DFT results

r²SCAN with half a core hole predicts that an O atom (neighbours Zn at 2.05 Å (which has 4 O), In at 2.08 Å (5 O), In at 2.13 Å (5 O), Zn at 2.21 Å (4 O); 2.48 Å from the defect) at an O vacancy (charge +2; the missing O was bonded to 2 In and 1 Zn; nearest metals Zn at 2.2 Å, In at 2.3 Å, In at 2.4 Å, Zn at 2.7 Å and In at 3.0 Å) in a-In–Ga–Zn–O with cation ratio In:Ga:Zn = 3:1:2 (spectral broadening 1 eV, measured ZnO peak used as the energy calibration standard) (remark: such values missed their lab check; a learned potential made the glass; includes a lasting rearrangement of the glass) has an onset energy of the oxygen K-edge NEXAFS spectrum at the 0.25 Mb level of 531.25 eV, an O K-edge XAS intensity-weighted average energy (IWAE, 528–548 eV) of 538.36 eV, a photon energy of the 1st of 3 absorption maxima at the oxygen K edge of 533.8 eV, an energy of the 2nd of 3 maxima in the oxygen K-edge X-ray absorption spectrum of 536.4 eV and an O K-edge absorption peak energy (3rd of 3 peaks) of 540.2 eV.
r²SCAN with half a core hole predicts that an O atom (neighbours Zn at 1.98 Å (which has 4 O), Zn at 1.98 Å (4 O), Zn at 2.01 Å (4 O), Zn at 2.03 Å (4 O); 2.69 Å from the defect) at an O vacancy (charge +2; the missing O was bonded to 1 Ga and 2 Zn; nearest metals Zn at 1.9 Å, Ga at 2.4 Å, Zn at 2.4 Å, Ga at 2.7 Å and Zn at 2.8 Å) in a-Ga-Zn-O (cation ratio Ga:Zn = 1:1) (spectral broadening 1 eV, measured ZnO peak used as the energy calibration standard) (remark: such values missed their lab check; a learned potential made the glass) has an onset energy of the oxygen K-edge NEXAFS spectrum at the 0.25 Mb level of 532.01 eV, an O K-edge XAS intensity-weighted average energy (IWAE, 528–548 eV) of 538.74 eV, a photon energy of the 1st of 3 absorption maxima at the oxygen K edge of 535.1 eV, an energy of the 2nd of 3 maxima in the oxygen K-edge X-ray absorption spectrum of 538.8 eV and an O K-edge absorption peak energy (3rd of 3 peaks) of 543.5 eV.
r²SCAN with half a core hole predicts that a random O atom in low-density amorphous InGaZnO4 (5.53 g/cm³) (without defects) (remark: such values missed their lab check; a learned potential made the glass) has a ⟨E_onset⟩ of the O K edge (mean of 10 sites coordinated to 1 In + 1 Ga + 1 Zn, σ_abs = 0.25 Mb, broadening 1 eV, aligned to exp. ZnO peak) of 531.80 eV, a ⟨E_onset⟩ of the O K edge (mean of 4 sites coordinated to 1 In + 1 Ga + 2 Zn, σ_abs = 0.25 Mb, broadening 1 eV, aligned to exp. ZnO peak) of 532.34 eV, an O K-edge NEXAFS centroid position (528 to 548 eV, broadened by 1 eV, energy axis calibrated on the experimental ZnO peak, mean of 64 absorbing sites) of 538.86 eV, an O K-edge XANES centroid energy (min. of 64 sites, range 528–548 eV, broadening 1 eV, calibrated to the expt. ZnO peak) of 538.25 eV, a spectral centre of mass of the O K-edge absorption (528 to 548 eV, 1 eV smearing, calibrated using the measured peak of ZnO, maximum among 64 sites) of 539.51 eV and a 1σ spread of the O K-edge absorption centroid over 64 sites of 0.29 eV.
r²SCAN with half a core hole gives an O atom (neighbours Ga at 1.83 Å (which has 4 O), Zn at 1.97 Å (4 O), In at 2.08 Å (4 O)) in a-In–Ga–Zn–O with cation ratio In:Ga:Zn = 1:3:2 (non-defective cell, melt-quench realization 7, spectrum broadened by 1 eV, photon energies calibrated using the experimental ZnO peak) (remark: such values missed their lab check; a learned potential made the glass) an onset energy of the oxygen K-edge NEXAFS spectrum at the 0.25 Mb level of 531.99 eV, an O K-edge XAS intensity-weighted average energy (IWAE, 528–548 eV) of 538.79 eV, a photon energy of the 1st of 3 absorption maxima at the oxygen K edge of 533.6 eV, an energy of the 2nd of 3 maxima in the oxygen K-edge X-ray absorption spectrum of 536.9 eV and an O K-edge absorption peak energy (3rd of 3 peaks) of 545.0 eV.
r²SCAN with a full core hole predicts that an O atom (neighbours Ga at 2.00 Å (which has 5 O), In at 2.06 Å (6 O), In at 2.11 Å (6 O), In at 2.20 Å (6 O)) in a-In–Ga–Zn–O with cation ratio In:Ga:Zn = 3:2:1 (non-defective cell, melt-quench realization 2, spectrum broadened by 1 eV, photon energies calibrated using the experimental ZnO peak) (remark: such values missed their lab check; a learned potential made the glass) has an onset energy of the oxygen K-edge NEXAFS spectrum at the 0.25 Mb level of 532.28 eV, an O K-edge XAS intensity-weighted average energy (IWAE, 528–548 eV) of 538.63 eV, a photon energy of the 1st of 2 absorption maxima at the oxygen K edge of 533.9 eV and an energy of the 2nd of 2 maxima in the oxygen K-edge X-ray absorption spectrum of 536.7 eV.
r²SCAN with half a core hole gives an O atom (neighbours Ga at 1.89 Å (which has 5 O), In at 2.12 Å (5 O), In at 2.34 Å (6 O), In at 2.42 Å (4 O); 2.52 Å from the defect) at an O vacancy (charge 0; the missing O was bonded to 2 In, 1 Ga and 1 Zn; nearest metals In at 1.9 Å, Ga at 2.2 Å, Zn at 2.4 Å, In at 2.8 Å and Ga at 3.5 Å) in a-In–Ga–Zn–O with cation ratio In:Ga:Zn = 2:3:1 (spectral broadening 1 eV, measured ZnO peak used as the energy calibration standard) (remark: such values missed their lab check; a learned potential made the glass) an onset energy of the oxygen K-edge NEXAFS spectrum at the 0.25 Mb level of 531.46 eV, an O K-edge XAS intensity-weighted average energy (IWAE, 528–548 eV) of 538.50 eV, a photon energy of the 1st of 4 absorption maxima at the oxygen K edge of 533.0 eV, an energy of the 2nd of 4 maxima in the oxygen K-edge X-ray absorption spectrum of 538.1 eV, an O K-edge absorption peak energy (3rd of 4 peaks) of 540.2 eV and a photon energy of the 4th of 4 absorption maxima at the oxygen K edge of 546.3 eV.
LAK with a full core hole on r²SCAN geometries gives an O atom (neighbours Ga at 1.85 Å (which has 4 O), Ga at 1.86 Å (4 O), Zn at 2.03 Å (4 O); 3.43 Å from the defect) at an O vacancy (charge 0; the missing O was bonded to 1 In, 1 Ga and 1 Zn; nearest metals In at 1.3 Å, Ga at 1.7 Å, Zn at 3.2 Å, In at 3.4 Å and Zn at 3.5 Å) in a-In–Ga–Zn–O with cation ratio In:Ga:Zn = 1:2:1 (spectral broadening 1 eV, measured ZnO peak used as the energy calibration standard) (remark: such values missed their lab check; a learned potential made the glass; includes a lasting rearrangement of the glass) an onset energy of the oxygen K-edge NEXAFS spectrum at the 0.25 Mb level of 532.42 eV, an O K-edge XAS intensity-weighted average energy (IWAE, 528–548 eV) of 538.57 eV, a photon energy of the 1st of 2 absorption maxima at the oxygen K edge of 534.0 eV and an energy of the 2nd of 2 maxima in the oxygen K-edge X-ray absorption spectrum of 538.4 eV.
r²SCAN with a full core hole predicts that an O atom (neighbours Zn at 1.92 Å (which has 4 O), In at 2.05 Å (5 O), In at 2.12 Å (5 O); 2.5 Å from the defect) at an O vacancy (charge +2; the missing O was bonded to 3 In and 1 Zn; nearest metals In at 2.3 Å, In at 2.5 Å, In at 2.6 Å, In at 2.8 Å and Zn at 2.9 Å) in a-In-Zn-O (cation ratio In:Zn = 2:1) (spectral broadening 1 eV, measured ZnO peak used as the energy calibration standard) (remark: such values missed their lab check; a learned potential made the glass; includes a lasting rearrangement of the glass) has an onset energy of the oxygen K-edge NEXAFS spectrum at the 0.25 Mb level of 531.12 eV, an O K-edge XAS intensity-weighted average energy (IWAE, 528–548 eV) of 538.45 eV, a photon energy of the 1st of 5 absorption maxima at the oxygen K edge of 532.9 eV, an energy of the 2nd of 5 maxima in the oxygen K-edge X-ray absorption spectrum of 537.2 eV, an O K-edge absorption peak energy (3rd of 5 peaks) of 539.8 eV and a photon energy of the 4th of 5 absorption maxima at the oxygen K edge of 542.1 eV.
LAK with a full core hole on r²SCAN geometries predicts that an O atom (neighbours Ga at 1.83 Å (which has 4 O), Zn at 2.02 Å (4 O), In at 2.09 Å (5 O); 2.58 Å from the defect) at an O vacancy (charge +2; the missing O was bonded to 2 In, 1 Ga and 1 Zn; nearest metals Zn at 2.2 Å, Ga at 2.3 Å, In at 2.5 Å, In at 2.5 Å and Ga at 3.2 Å) in amorphous In-Ga-Zn oxide (In:Ga:Zn = 4:1:1) (1 eV broadening, energy scale calibrated to ZnO's measured peak) (remark: such values missed their lab check; a learned potential made the glass; includes a lasting rearrangement of the glass) has an onset energy of the oxygen K-edge NEXAFS spectrum at the 0.25 Mb level of 531.79 eV, an O K-edge XAS intensity-weighted average energy (IWAE, 528–548 eV) of 538.17 eV, a photon energy of the 1st of 2 absorption maxima at the oxygen K edge of 537.1 eV and an energy of the 2nd of 2 maxima in the oxygen K-edge X-ray absorption spectrum of 546.3 eV.
r²SCAN with half a core hole predicts that an O atom (neighbours Ga at 1.84 Å (which has 4 O), Ga at 1.92 Å (4 O), Ga at 1.95 Å (4 O)) in amorphous Ga2O3 (defect-free, quenched sample 7, rearranged to a lower form, 1 eV broadening, energy scale calibrated to ZnO's measured peak) (remark: such values missed their lab check; a learned potential made the glass) has an onset energy of the oxygen K-edge NEXAFS spectrum at the 0.25 Mb level of 533.17 eV, an O K-edge XAS intensity-weighted average energy (IWAE, 528–548 eV) of 539.29 eV, a photon energy of the 1st of 3 absorption maxima at the oxygen K edge of 535.3 eV, an energy of the 2nd of 3 maxima in the oxygen K-edge X-ray absorption spectrum of 542.1 eV and an O K-edge absorption peak energy (3rd of 3 peaks) of 545.7 eV.
r²SCAN with a full core hole predicts that an O atom (neighbours Ga at 1.85 Å (which has 5 O), Ga at 1.90 Å (3 O), Zn at 1.97 Å (5 O); 3.24 Å from the defect) at an O vacancy (charge 0; the missing O was bonded to 3 Ga; nearest metals Ga at 1.5 Å, Ga at 1.7 Å, Ga at 2.9 Å, Ga at 3.0 Å and Zn at 3.5 Å) in a-Ga-Zn-O (cation ratio Ga:Zn = 5:1) (spectral broadening 1 eV, measured ZnO peak used as the energy calibration standard) (remark: such values missed their lab check; a learned potential made the glass) has an onset energy of the oxygen K-edge NEXAFS spectrum at the 0.25 Mb level of 532.31 eV, an O K-edge XAS intensity-weighted average energy (IWAE, 528–548 eV) of 538.84 eV, a photon energy of the 1st of 3 absorption maxima at the oxygen K edge of 534.7 eV, an energy of the 2nd of 3 maxima in the oxygen K-edge X-ray absorption spectrum of 538.8 eV and an O K-edge absorption peak energy (3rd of 3 peaks) of 546.8 eV.
r²SCAN with half a core hole gives an O atom (neighbours In at 2.08 Å (which has 5 O), In at 2.15 Å (5 O), In at 2.24 Å (6 O)) in a-In-Ga-O (cation ratio In:Ga = 2:1) (non-defective cell, melt-quench realization 4, spectrum broadened by 1 eV, photon energies calibrated using the experimental ZnO peak) (remark: such values missed their lab check; a learned potential made the glass) an onset energy of the oxygen K-edge NEXAFS spectrum at the 0.25 Mb level of 530.31 eV, an O K-edge XAS intensity-weighted average energy (IWAE, 528–548 eV) of 537.93 eV, a photon energy of the 1st of 4 absorption maxima at the oxygen K edge of 532.0 eV, an energy of the 2nd of 4 maxima in the oxygen K-edge X-ray absorption spectrum of 536.0 eV, an O K-edge absorption peak energy (3rd of 4 peaks) of 537.5 eV and a photon energy of the 4th of 4 absorption maxima at the oxygen K edge of 539.5 eV.
r²SCAN with half a core hole gives an O atom (neighbours Zn at 1.95 Å (which has 4 O), Ga at 2.15 Å (5 O), In at 2.18 Å (6 O), In at 2.24 Å (6 O); 3.5 Å from the defect) at an O vacancy (charge 0; the missing O was bonded to 2 Ga and 1 Zn; nearest metals Ga at 1.3 Å, Zn at 1.9 Å, Ga at 2.7 Å, Zn at 2.8 Å and In at 3.4 Å) in amorphous In-Ga-Zn oxide (In:Ga:Zn = 2:1:2) (1 eV broadening, energy scale calibrated to ZnO's measured peak) (remark: such values missed their lab check; a learned potential made the glass; includes a lasting rearrangement of the glass) an onset energy of the oxygen K-edge NEXAFS spectrum at the 0.25 Mb level of 531.62 eV, an O K-edge XAS intensity-weighted average energy (IWAE, 528–548 eV) of 538.34 eV, a photon energy of the 1st of 3 absorption maxima at the oxygen K edge of 534.1 eV, an energy of the 2nd of 3 maxima in the oxygen K-edge X-ray absorption spectrum of 538.3 eV and an O K-edge absorption peak energy (3rd of 3 peaks) of 540.8 eV.
r²SCAN with a full core hole predicts that an O atom (neighbours Ga at 1.95 Å (which has 4 O), Ga at 1.98 Å (5 O), Ga at 2.01 Å (5 O), Ga at 2.27 Å (5 O); 3.87 Å from the defect) at an O vacancy (charge +2; the missing O was bonded to 1 In and 2 Ga; nearest metals Ga at 2.4 Å, Ga at 2.6 Å, In at 2.6 Å, In at 3.0 Å and Ga at 3.1 Å) in a-In-Ga-O (cation ratio In:Ga = 1:5) (spectral broadening 1 eV, measured ZnO peak used as the energy calibration standard) (remark: such values missed their lab check; a learned potential made the glass; includes a lasting rearrangement of the glass) has an onset energy of the oxygen K-edge NEXAFS spectrum at the 0.25 Mb level of 532.62 eV, an O K-edge XAS intensity-weighted average energy (IWAE, 528–548 eV) of 538.79 eV, a photon energy of the 1st of 3 absorption maxima at the oxygen K edge of 534.9 eV, an energy of the 2nd of 3 maxima in the oxygen K-edge X-ray absorption spectrum of 541.4 eV and an O K-edge absorption peak energy (3rd of 3 peaks) of 546.2 eV.
LAK with a full core hole on r²SCAN geometries predicts that an O atom (neighbours Zn at 1.94 Å (which has 4 O), In at 2.10 Å (6 O), In at 2.29 Å (5 O), In at 2.34 Å (5 O)) in a-In-Zn-O (cation ratio In:Zn = 5:1) (no defects, quench no. 7, restructured to lower energy, spectral broadening 1 eV, energy calibration based on the experimental peak position of ZnO) (remark: such values missed their lab check; a learned potential made the glass) has an onset energy of the oxygen K-edge NEXAFS spectrum at the 0.25 Mb level of 531.46 eV, an O K-edge XAS intensity-weighted average energy (IWAE, 528–548 eV) of 538.12 eV, a photon energy of the 1st of 3 absorption maxima at the oxygen K edge of 533.7 eV, an energy of the 2nd of 3 maxima in the oxygen K-edge X-ray absorption spectrum of 538.0 eV and an O K-edge absorption peak energy (3rd of 3 peaks) of 540.3 eV.
LAK with a full core hole on r²SCAN geometries gives an O atom (of a hydroxyl; neighbours Ga at 2.08 Å (which has 5 O), In at 2.23 Å (6 O), In at 2.33 Å (5 O); H at 0.973 Å; 0.97 Å from the defect) at interstitial H (charge +1; as a hydroxyl; nearest metals Ga at 2.5 Å, In at 2.7 Å, Ga at 2.8 Å, Zn at 2.8 Å and In at 2.9 Å) in a-In–Ga–Zn–O with cation ratio In:Ga:Zn = 2:2:1 (spectral broadening 1 eV, measured ZnO peak used as the energy calibration standard) (remark: such values missed their lab check; a learned potential made the glass) an onset energy of the oxygen K-edge NEXAFS spectrum at the 0.25 Mb level of 533.96 eV, an O K-edge XAS intensity-weighted average energy (IWAE, 528–548 eV) of 539.18 eV, a photon energy of the 1st of 3 absorption maxima at the oxygen K edge of 536.2 eV, an energy of the 2nd of 3 maxima in the oxygen K-edge X-ray absorption spectrum of 539.0 eV and an O K-edge absorption peak energy (3rd of 3 peaks) of 540.7 eV.
r²SCAN with a full core hole gives an O atom (neighbours Zn at 1.95 Å (which has 4 O), Zn at 1.96 Å (4 O), In at 2.10 Å (3 O), In at 2.51 Å (5 O); 2.86 Å from the defect) at an O vacancy (charge 0; the missing O was bonded to 1 In and 2 Zn; nearest metals In at 1.2 Å, Zn at 1.8 Å, Zn at 1.8 Å, In at 3.4 Å and Zn at 3.5 Å) in a-In-Zn-O (cation ratio In:Zn = 1:1) (spectral broadening 1 eV, measured ZnO peak used as the energy calibration standard) (remark: such values missed their lab check; a learned potential made the glass) an onset energy of the oxygen K-edge NEXAFS spectrum at the 0.25 Mb level of 531.57 eV, an O K-edge XAS intensity-weighted average energy (IWAE, 528–548 eV) of 538.45 eV, a photon energy of the 1st of 5 absorption maxima at the oxygen K edge of 532.7 eV, an energy of the 2nd of 5 maxima in the oxygen K-edge X-ray absorption spectrum of 534.5 eV, an O K-edge absorption peak energy (3rd of 5 peaks) of 537.1 eV and a photon energy of the 4th of 5 absorption maxima at the oxygen K edge of 543.6 eV.
r²SCAN with half a core hole predicts that an O atom (neighbours Zn at 1.99 Å (which has 4 O), Zn at 2.00 Å (4 O), Zn at 2.06 Å (4 O), In at 2.08 Å (5 O)) in a-In-Zn-O (cation ratio In:Zn = 1:5) (non-defective cell, melt-quench realization 3, spectrum broadened by 1 eV, photon energies calibrated using the experimental ZnO peak) (remark: such values missed their lab check; a learned potential made the glass) has an onset energy of the oxygen K-edge NEXAFS spectrum at the 0.25 Mb level of 531.48 eV, an O K-edge XAS intensity-weighted average energy (IWAE, 528–548 eV) of 538.58 eV, a photon energy of the 1st of 3 absorption maxima at the oxygen K edge of 535.1 eV, an energy of the 2nd of 3 maxima in the oxygen K-edge X-ray absorption spectrum of 537.9 eV and an O K-edge absorption peak energy (3rd of 3 peaks) of 546.4 eV.
r²SCAN with a full core hole predicts that the O atom (of those within 4 Å) whose 1s level changes most at an O vacancy (charge +2) in a-Ga-Zn-O (cation ratio Ga:Zn = 1:2) (remark: such values missed their lab check; a learned potential made the glass; most sites include a lasting rearrangement of the glass) has a photon energy at which the O K-edge absorption cross-section rises to 0.25 Mb (mean of 31 sites, 1 eV broadening, calibrated on the experimental ZnO peak) of 532.19 eV, a lowest O K-edge XAS onset energy among 31 sites (at a cross section of 0.25 Mb, broadened by 1 eV, aligned to the experimental ZnO peak) of 530.85 eV, an upper end of the range of oxygen K-edge onsets across 31 sites (defined at 0.25 Mb, 1 eV spectral broadening, energy axis calibrated with the measured ZnO peak) of 533.05 eV, a standard deviation (1σ) of the O K-edge absorption onset over 31 sites of 0.49 eV, an O K-edge XANES onset at 0.25 Mb (mean of the 5 sites with 2 Ga and 1 Zn nearest neighbours, broadened by 1 eV, energy scale aligned to the measured ZnO peak) of 532.42 eV and an O K-edge XANES onset at 0.25 Mb (mean of the 4 sites with 2 Ga and 2 Zn nearest neighbours, broadened by 1 eV, energy scale aligned to the measured ZnO peak) of 532.59 eV.
r²SCAN with half a core hole predicts that an O atom (neighbours Zn at 1.92 Å (which has 4 O), Zn at 1.99 Å (4 O), Zn at 2.06 Å (4 O), In at 2.28 Å (6 O)) in a-In-Zn-O (cation ratio In:Zn = 1:2) (non-defective cell, melt-quench realization 5, spectrum broadened by 1 eV, photon energies calibrated using the experimental ZnO peak) (remark: such values missed their lab check; a learned potential made the glass) has an onset energy of the oxygen K-edge NEXAFS spectrum at the 0.25 Mb level of 531.74 eV, an O K-edge XAS intensity-weighted average energy (IWAE, 528–548 eV) of 538.49 eV, a photon energy of the 1st of 4 absorption maxima at the oxygen K edge of 534.6 eV, an energy of the 2nd of 4 maxima in the oxygen K-edge X-ray absorption spectrum of 536.4 eV, an O K-edge absorption peak energy (3rd of 4 peaks) of 538.0 eV and a photon energy of the 4th of 4 absorption maxima at the oxygen K edge of 545.3 eV.
r²SCAN with a full core hole predicts that an O atom (neighbours Ga at 1.85 Å (which has 4 O), Ga at 1.91 Å (5 O), Ga at 2.05 Å (5 O); 2.34 Å from the defect) at an O vacancy (charge +2; the missing O was bonded to 1 In and 2 Ga; nearest metals Ga at 2.1 Å, Ga at 2.3 Å, Ga at 2.5 Å, In at 2.9 Å and Ga at 2.9 Å) in a-In–Ga–Zn–O with cation ratio In:Ga:Zn = 1:4:1 (spectral broadening 1 eV, measured ZnO peak used as the energy calibration standard) (remark: such values missed their lab check; a learned potential made the glass) has an onset energy of the oxygen K-edge NEXAFS spectrum at the 0.25 Mb level of 532.30 eV, an O K-edge XAS intensity-weighted average energy (IWAE, 528–548 eV) of 538.79 eV, a photon energy of the 1st of 3 absorption maxima at the oxygen K edge of 534.2 eV, an energy of the 2nd of 3 maxima in the oxygen K-edge X-ray absorption spectrum of 538.0 eV and an O K-edge absorption peak energy (3rd of 3 peaks) of 540.4 eV.
r²SCAN with a full core hole gives an O atom (neighbours Ga at 1.81 Å (which has 4 O), Ga at 1.84 Å (4 O), Zn at 2.04 Å (4 O)) in a-Ga-Zn-O (cation ratio Ga:Zn = 2:1) (non-defective cell, melt-quench realization 1, spectrum broadened by 1 eV, photon energies calibrated using the experimental ZnO peak) (remark: such values missed their lab check; a learned potential made the glass) an onset energy of the oxygen K-edge NEXAFS spectrum at the 0.25 Mb level of 532.76 eV, an O K-edge XAS intensity-weighted average energy (IWAE, 528–548 eV) of 538.70 eV, a photon energy of the 1st of 2 absorption maxima at the oxygen K edge of 535.2 eV and an energy of the 2nd of 2 maxima in the oxygen K-edge X-ray absorption spectrum of 543.7 eV.
r²SCAN with half a core hole predicts that an O atom (neighbours Zn at 1.90 Å (which has 3 O), Zn at 1.97 Å (4 O), Zn at 2.02 Å (4 O), Zn at 2.05 Å (4 O); 2.74 Å from the defect) at an O vacancy (charge +2; the missing O was bonded to 1 Ga and 3 Zn; nearest metals Zn at 2.3 Å, Zn at 2.5 Å, Zn at 2.6 Å, Ga at 2.8 Å and Zn at 3.2 Å) in a-In–Ga–Zn–O with cation ratio In:Ga:Zn = 1:3:6 (spectral broadening 1 eV, measured ZnO peak used as the energy calibration standard) (remark: such values missed their lab check; a learned potential made the glass; includes a lasting rearrangement of the glass) has an onset energy of the oxygen K-edge NEXAFS spectrum at the 0.25 Mb level of 531.95 eV, an O K-edge XAS intensity-weighted average energy (IWAE, 528–548 eV) of 538.62 eV, a photon energy of the 1st of 2 absorption maxima at the oxygen K edge of 534.1 eV and an energy of the 2nd of 2 maxima in the oxygen K-edge X-ray absorption spectrum of 537.7 eV.
LAK with a full core hole on r²SCAN geometries gives an O atom (neighbours Ga at 1.88 Å (which has 5 O), Ga at 2.08 Å (5 O), In at 2.17 Å (5 O), In at 2.34 Å (5 O); 1.56 Å from the defect) at an O vacancy (charge +2; the missing O was bonded to 2 In and 1 Ga; nearest metals Ga at 2.0 Å, In at 2.1 Å, In at 2.5 Å, In at 3.0 Å and In at 3.2 Å) in a-In-Ga-O (cation ratio In:Ga = 1:2) (spectral broadening 1 eV, measured ZnO peak used as the energy calibration standard) (remark: such values missed their lab check; a learned potential made the glass) an onset energy of the oxygen K-edge NEXAFS spectrum at the 0.25 Mb level of 532.17 eV, an O K-edge XAS intensity-weighted average energy (IWAE, 528–548 eV) of 538.42 eV, a photon energy of the 1st of 3 absorption maxima at the oxygen K edge of 535.2 eV, an energy of the 2nd of 3 maxima in the oxygen K-edge X-ray absorption spectrum of 538.8 eV and an O K-edge absorption peak energy (3rd of 3 peaks) of 544.8 eV.